the gas-phase ion-pair formation e⁻ + CF2ClBr → CF2Cl⁺ + Br⁻ + e⁻; ωB97M-V//ωB97X-D3(BJ) (remark: not checked against measurements); 0 K thermochemical threshold energy 7.89 eV